DFT results

r²SCAN+rVV10 run on gaseous tetrachlorooxotungsten (WOCl4), O atom (bonded to W), isolated molecule finished: interatomic distance between bonded O and W atoms = 1.67 angstrom
r²SCAN+rVV10 run on NiSi(010) (clean surface, Pnma indexing, b = shortest axis), O atom (bonded to W, and to Si of the surface) of intact adsorbed WOCl4, surface concentration Γ = 0.89 nm⁻² (remark: the thin slab distorts; the surface is metastable, as it has a lower form; at best metastable, as a reacted form is lower) finished: interatomic distance between bonded O and W atoms = 1.82 angstrom, O(adsorbate)-Si(surface) bond distance = 1.68 angstrom, z coordinate relative to the highest non-hydrogen atom of the slab without adsorbate = 1.5 angstrom
r²SCAN+rVV10 run on gaseous dichlorodioxotungsten (WO2Cl2), O atom (bonded to W; one of 2 alike), isolated molecular species finished: interatomic distance between bonded O and W atoms = 1.70 angstrom